{"formula": "an O vacancy with 2 N in place of 2 O beside it near the interface of amorphous SiO2 on amorphous InGaZnO4", "case": "0.8 Å into the amorphous InGaZnO4 from interface 1", "xc": "HISS", "remark": "one site in one model; one charge is only metastable; involves a charge at which two N have bonded as N2 or its anion; includes a wider rearrangement of the stack; an unsure charge correction; the same calculation in HSE06 missed its lab check", "transition level above valence band of amorphous InGaZnO4 (+5/+4) [eV]": 3.57}
{"formula": "N_O near the a-Al2O3/a-InGaZnO4 interface", "case": "mixed Al/Ga/In coordination (1/1/1), 0.6 Å inside a-InGaZnO4 from interface 2", "xc": "r2SCAN", "remark": "one site in one model; one charge is only metastable; the glass itself may hold the carrier; the same calculation in HSE06 missed its lab check", "transition level above valence band of amorphous InGaZnO4 (0/-1) [eV]": 1.53}